compound & symmetry & method & harmonic average of the effective mass of holes over crystal directions [mₑ] \\
\hline
MgPb3S4 & R-3m & OFR2 & 0.217 \\